Computed values

Pt3PdSi2 [Cm] was studied in r2SCAN, where its formation energy equals -0.74 eV per atom.

downeyite (SeO2) ([110]–[001] shear strain: +2.25%) was studied in G0W0+BSE, where its binding energy of the lowest direct exciton equals 1.009 eV, its energy of the lowest bright exciton equals 4.925 eV and its refractive index at 589 nm with excitons equals 2.089. In experiments on unstrained SeO2 (P42/mbc), the refractive index is 1.76 (at 589 nm).

Within PBEsol, TaCoGe [P4/nmm] (+1.5% strain applied along the [001] axis) is found to have a density of states within about 0.2 eV of the Fermi level of 0.439 states/eV per atom, an energy relative to the unstrained cell of 2.830 meV/atom and a uniaxial stress, positive in tension of 4.473 GPa.

Within r2SCAN+D3(BJ)+SOC, BaSr2CaS4 [Cmmm] is found to have a hole mass (harmonic mean over directions) of 0.571 m_e and an energy of mixing from Sr3CaS4 and Ba3CaS4 in the Cmmm structure of -2.374 meV/atom.

Within Stillinger-Weber (force field), Cd2Hg2ZnS5 [R3m] (-1.5% (0001) biaxial strain) is found to have an energy relative to the unstrained cell of 4.610 meV/atom and a mean in-plane stress, positive in tension of -2.103 GPa.

Ag2ZnVTe4 [I-4] was studied in PET-OMat-S (machine-learned potential), where its formation energy equals -0.19 eV per atom.

CsKZrF6 [P312] was studied in r2SCAN+D3(BJ), where its mean electronic relative permittivity equals 1.897, its long-wavelength refractive index (mean over directions) equals 1.377 and its birefringence (extraordinary less ordinary index) equals -0.021.

Within MACE-MPA-0 (machine-learned potential), Ba8P4SO [C2/m] is found to have a formation energy of -1.27 eV per atom.

Within LDA, CrCo2 [P6_3/mmc] is found to have a bulk modulus of 303 GPa.

KAgAsCl6 [C2] was studied in SevenNet-l3i5 (machine-learned potential), where its formation energy equals -0.91 eV per atom.

Within HSE06, Hf2ZrN [C2] is found to have a volume of 17.7 Å³ per atom.

B5N2SbPAs [Cm] was studied in HISS, where its calculated band gap equals 0.00 eV.

Within HSE06, Cs2MnF5 [P4/mmm] is found to have a net magnetic moment of 0.00 μB per atom.

La3GaO [Pm-3m] was studied in r2SCAN, where its electron-phonon coupling constant λ equals 0.390 and its electrons' mean free path at 300 K equals 6.469 nm.

Within PBEsol, ordered InAs0.75Sb0.25 [R3m] is found to have a volume of 29.8 Å³ per atom.

Within PBEsol, NiAu3 [P4/mmm] (-1.5% biaxial strain in the (001) plane) is found to have a lowest optical phonon at the zone centre (negative if imaginary) of 69.19 cm⁻¹.